Simulation summary

| Compound | Symmetry | Functional | Binding energy of a hydrogen-like donor [meV] | Orbital radius of a hydrogen-like donor [Å] | Static permittivity that screens a point charge |
|---|---|---|---|---|---|
| AsPSiZn | Cc | r²SCAN | 40.5 | 14.5 | 11.9 |
| AlGeO5Y | Pbam | r²SCAN | 72.2 | 8.7 | 11.4 |
| γ-calcium orthosilicate | Pnma | r²SCAN | 209.0 | 4.83 | 7.6 |
| orthorhombic LaScO3 | Pnma | r²SCAN | 40.2 | 5.9 | 29.9 |
| wurtzite-kesterite CZGeS | - | r²SCAN | 28.0 | 26.0 | 9.9 |
| ZnAl2S4 | Fd-3m | r²SCAN | 61.0 | 11.1 | 10.6 |
| CuOSeY | P4/nmm | r²SCAN | 13.2 | 29.3 | 18.7 |
| orthorhombic inverse perovskite Ca3GeO | Pnma | r²SCAN | 2.8 | 84.2 | 29.2 |
| Ga2Se2Te | I4_1md | r2SCAN+rVV10 | 70.5 | 11.6 | 8.9 |
| O8Ta2Zn3 | C2/c | r²SCAN | 86.3 | 6.1 | 13.7 |
| S4SeZn5 | R3m | r2SCAN+rVV10 | 35.9 | 23.2 | 8.6 |
| Cd2SeTe | I-42d | r2SCAN+rVV10 | 11.8 | 59.1 | 10.3 |
| Cd4Se5Zn | I-4 | r²SCAN | 14.2 | 50.5 | 10.0 |
| GeIn4Se4 | Pa-3 | r2SCAN+rVV10 | 9.3 | 57.6 | 13.4 |
| BaCaSi | Pnma | r²SCAN | 5.4 | 44.4 | 29.9 |
| Sr3Ga2As4 | C2/c | r²SCAN | 18.8 | 21.8 | 17.5 |
| BaNaO3Tl | Cc | r²SCAN | 12.9 | 22.4 | 24.9 |
| BaH6IrNa | F-43m | r²SCAN | 166.57 | 5.3 | 9.3 |
| Cu2MgGeTe4 | I-42m | r2SCAN+rVV10 | 21.3 | 24.3 | 13.9 |
| CdCuGaS3 | Cm | r²SCAN | 19.2 | 36.3 | 10.3 |
| Al2Ge2O7 | C2/c | r²SCAN | 139.4 | 7.2 | 7.3 |
| CdMgO2 | R-3m | r²SCAN | 20.4 | 24.3 | 14.4 |
| Ag2CdSiS4 | Pmn21 | r²SCAN | 43.1 | 19.1 | 8.8 |
| CaMg2As2 | P-3m1 | r²SCAN | 49.1 | 9.8 | 13.9 |